When NbNi$_{8}$RhAl$_{2}$ in P4/mmm is calculated with r²SCAN, the average Bader charge of Nb is 1.38 e, the average Bader charge of Ni is -0.57 e, the average Bader charge of Rh is -0.77 e and the average Bader charge of Al is 1.98 e.